Computed values

PBEsol on r²SCAN+rVV10 geometries predicts that oxygen-deficient Y-doped rutile TiO2 (2 Ti-site Y and 1 O vacancy in 8 f.u.) (epitaxial (110) film at +2% biaxial strain, lowest in energy of the configurations tested, Imm2, referred to ideal rutile axes, a ≤ b) (remark: this method missed its lab check; for one orientation of the dopants) has an optical dielectric constant along the a axis of 5.48, an ε_∞ (E ∥ b) of 5.48 and an optical-frequency dielectric constant for E ∥ c of 6.02. LDA gives SrTiO3 (perovskite, 8 f.u.) with 1 Sc-for-Ti and 1 Nb-for-Ti substitutions (most favorable arrangement found, cell and ions relaxed, space group Cm (No. 8), referred to pseudo-cubic axes a ≤ b ≤ c) (remark: the same calculation in PBEsol on the r2SCAN+rVV10 structure missed its lab check; functionals give different space groups) an optical dielectric constant along the a axis of 5.81, an ε_∞ (E ∥ b) of 5.97 and an optical-frequency dielectric constant for E ∥ c of 5.97. r²SCAN+rVV10 gives rutile TiO2 ((100) film strained 25% of the way to the lattice of MoO2, space group Pnnm, the ideal rutile cell's axes) (remark: not checked against measurements; from finite fields, so perhaps 2-3% low) an optical dielectric constant along the a axis of 6.23, an ε_∞ (E ∥ b) of 6.29 and an optical-frequency dielectric constant for E ∥ c of 7.61. PBEsol gives Sn-substituted perovskite BaTiO3 (3 Sn on Ti sites per 8 formula units) (solid solution modeled by a single SQS, zero applied stress, Cm space group, a ≤ b ≤ c in pseudocubic notation) (remark: the same calculation in PBEsol on the r2SCAN+rVV10 structure missed its lab check) an optical dielectric constant along the a axis of 5.36, an ε_∞ (E ∥ b) of 5.30 and an optical-frequency dielectric constant for E ∥ c of 5.30.